Crystal, System, Theory, Remark, "Removal energy (at the easiest site found, with any ligands taken from the surface) [eV]"
"initially bare Rh(111), after adsorbing 16.1 S per nm²", "removal of one surface atom as Rh(g), 0.75 nm² cell", RPBE//r2SCAN+rVV10, "not checked against measurements; a rebuilt layer, which a real surface needn't reach; an upper bound; r2SCAN+rVV10's magnetism here may be an artefact", 5.35